First-principles data

[PBEsol on r2SCAN+rVV10 geometries] perovskite SrTiO3, (001) film clamped to the lattice of CaRuO3, space group I4cm, pseudocubic axes a ≤ b (remark: not checked against measurements): average a-axis dynamical effective charge of strontium = 2.50 e, ⟨Z*bb⟩ of Sr = 2.50 e, avg. Sr Born effective charge (BEC, cc component) = 2.63 e, average a-axis dynamical effective charge of titanium = 7.22 e, ⟨Z*bb⟩ of Ti = 7.22 e, avg. Ti Born effective charge (BEC, cc component) = 6.12 e
[PBEsol on r2SCAN+rVV10 geometries] perovskite SrTiO3 with 1 Ti replaced by Ge in a supercell of 8 formula units, space group R-3, zero stress, pseudocubic axes with a ≤ b ≤ c (remark: not checked against measurements; its symmetry isn't settled): average a-axis dynamical effective charge of strontium = 2.55 e, ⟨Z*bb⟩ of Sr = 2.55 e, avg. Sr Born effective charge (BEC, cc component) = 2.55 e, average a-axis dynamical effective charge of titanium = 7.12 e, ⟨Z*bb⟩ of Ti = 7.12 e, avg. Ti Born effective charge (BEC, cc component) = 7.12 e